DFT (r2SCAN) gives L12 YAl3 in Pm-3m a net magnetic moment of 0.00 μB per atom.
DFT (r2SCAN) gives Ni<sub>8</sub>Nb in I4/mmm a net magnetic moment of 0.28 μB per atom.
DFT (r2SCAN) predicts that a (3 1 0)-oriented NbRaO<sub>3</sub> surface in Pm-3m has a work function of 2.32 eV.
DFT-PBEsol predicts that Nb<sub>2</sub>Hf<sub>2</sub>C<sub>3</sub>As in P6<sub>3</sub>/mmc (rich: C) has a surface energy of the lowest termination of the easiest face at the C-rich limit of 1.09 J/m² and a work function of the lowest termination of the easiest face at the C-rich limit of 5.34 eV.
DFT (r2SCAN) gives W<sub>3</sub>TaLiS<sub>8</sub> in P6<sub>3</sub>/mmc a net magnetic moment of 0.00 μB per atom.
DFT (r2SCAN) predicts that SO<sub>3</sub> in I-42d has a net magnetic moment of 0.00 μB per atom.
DFT (r2SCAN) predicts that ZrSc<sub>2</sub>N<sub>3</sub> in Immm has a shear modulus of 176 GPa and a Young's modulus of 421 GPa.
r²SCAN+rVV10 gives InScMgS<sub>4</sub> in P-4m2 a theoretical band gap of 2.27 eV.
DFT (r2SCAN) predicts that TlNb<sub>2</sub>C in R-3m has a shear modulus of 74 GPa and a Young's modulus of 191 GPa.
DFT (r2SCAN) predicts that the (110) surface of Fe3ZnC in Pm-3m has a work function of 4.38 eV.
DFT (r2SCAN) predicts that a (2 1 0)-oriented YbSr<sub>3</sub>O<sub>4</sub> surface in Pm-3m (remark: perhaps lowered by a distortion) has a surface energy of 0.91 J/m².
DFT (r2SCAN) predicts that a (0 0 1)-oriented Ba<sub>23</sub>HgSb<sub>8</sub>B<sub>8</sub>O<sub>24</sub> surface in Cm (remark: may be polar) has a surface energy of 0.55 J/m².